Calculated properties

Ba$_{2}$ScHfO$_{6}$ (space group Fm$\bar{3}$m, No. 225) by r2SCAN → density 6.759 g/cm^3, average nearest-neighbour interatomic distance 2.251 angstrom, lattice parameter a 8.358 angstrom, avg. NN distance at the Hf site (6 neighbors) 2.070 angstrom